compound	case	theory	remark	result
yttrium-doped wurtzite AlN (25% of cation sites) with dopants only in alternate basal planes	variable-cell relaxation to zero stress, Al36Y12N48 supercell	DFT-r2SCAN	not checked against measurements	lattice constant a 3.284 Å; lattice constant c 5.199 Å
wurtzite GaN doped with Si (12.5% of cation sites), charge-compensated by cation vacancies (4.17% of cation sites)	unstressed, disorder represented by a single Ga40Si6N48 quasirandom cell	DFT-r2SCAN	not checked against measurements	lattice constant a 3.155 Å; lattice constant c 5.131 Å
rock salt Al0.75Sc0.25N with Zn on 4.17% of the cation sites and O on 4.17% of the anion sites	stress-free, one quasi-random Al34Sc12Zn2N46O2 cell	r²SCAN+rVV10	not checked against measurements	lattice constant a 4.181 Å
rutile TiO2 with 2 Al_Ti and 2 H_i per 8-f.u. cell	most stable configuration found, cell and ions fully relaxed, P1 symmetry, ideal rutile axes (a ≤ b)	DFT (LDA)	not checked against measurements	lattice constant a 4.412 Å; lattice constant b 4.651 Å; lattice constant c 2.896 Å; volume per formula unit 29.71 Å³; largest deviation of a cell angle from 90° 1.5 degrees
Y-doped zinc-blende Ga0.75Sc0.25N (16.7% of cations replaced)	unstressed, disorder represented by a single Ga28Sc12Y8N48 quasirandom cell	DFT-r2SCAN	not checked against measurements	lattice constant a 4.717 Å
Hf0.5Zr0.5O2 in the polar orthorhombic Pca2_1 structure with Al replacing 6.25% of the cations and O vacancies on 1.56% (compensating) and 1.56% (uncompensated) of the O sites	unstressed, disorder represented by a single Hf15Zr15Al2O62 quasirandom cell	r²SCAN+rVV10	not checked against measurements	lattice constant a 5.231 Å; lattice constant b 5.013 Å; lattice constant c 5.040 Å
Sn-doped Sr2TiO4 (Ruddlesden-Popper phase, 1 Ti replaced per 4 formula units)	stress-free P4/m structure, axes of the undistorted Ruddlesden-Popper cell, a ≤ b	r²SCAN+rVV10	not checked against measurements	lattice constant a 3.915 Å; lattice constant b 3.915 Å; lattice constant c 12.582 Å; volume per formula unit 96.42 Å³; mean bond angle at the anions that join octahedra 177.5 degrees
layered hexagonal (held flat) Al0.67Sc0.33N with La on 2.08% of the cation sites	stress-free, one quasi-random Al31Sc16LaN48 cell	r²SCAN+rVV10	not checked against measurements	lattice constant a 3.452 Å; lattice constant c 4.310 Å
wurtzite AlN with Mg on 12.5% of the cation sites and Zr on 12.5% of the cation sites	stress-free, one quasi-random Al36Mg6Zr6N48 cell	DFT-PBEsol	not checked against measurements	lattice constant a 3.223 Å; lattice constant c 4.999 Å
Lu-doped zinc-blende AlN (41.7% of cations replaced)	unstressed, disorder represented by a single Al28Lu20N48 quasirandom cell	DFT-r2SCAN	not checked against measurements	lattice constant a 4.674 Å
layered hexagonal (held flat) GaN with Sr on 8.33% of the cation sites and Ti on 8.33% of the cation sites	stress-free, one quasi-random Ga40Sr4Ti4N48 cell	DFT (LDA)	not checked against measurements	lattice constant a 3.376 Å; lattice constant c 4.629 Å
Zn-W co-doped wurtzite AlN with 12.5% Zn and 4.17% W on the cation sites	unstressed, disorder represented by a single Al40Zn6W2N48 quasirandom cell	DFT-HSE06	not checked against measurements	lattice constant a 3.145 Å; lattice constant c 5.012 Å